Computed values

Mo in Im-3m, cleavage fracture on a (100) plane decorated with W_Mo substitutional defects, 2.52 W per nm² or 1 per 4 primitive cells of the plane, neutral cell, cut between atomic planes 1.58 Å apart by RPBE on rescaled r2SCAN geometries (remark: the same calculation in r2SCAN missed its lab check; may be of another magnetic state) → change in relaxed ideal work of fracture per W atom (energy at the new surface minus that in the bulk, negative if embrittling) 0.41 eV, change in relaxed work of separation ΔW_sep/W_sep,0 relative to the pure crystal 2.7 %